{"compound": "anti-Ruddlesden-Popper Sr4Sb2O", "space_group": "I4/mmm", "system": "electrons", "method": "HSE06 + spin-orbit coupling", "peak relaxation-time-normalized power factor at 600 K with S at least 100 μV K⁻¹ in absolute value [×10¹⁰ W/(m K² s)]": 6.7, "peak relaxation-time-normalized power factor at 900 K with S at least 100 μV K⁻¹ in absolute value [×10¹⁰ W/(m K² s)]": 13}
{"compound": "Cu₂InBS₄", "space_group": "I-4, No. 82", "method": "r2SCAN", "remark": "signs depend on the cell's orientation", "r51^ion [pm/V]": -0.03, "r13^ion [pm/V]": -0.33, "r41^ion [pm/V]": 1.25, "r63^ion [pm/V]": 0.17}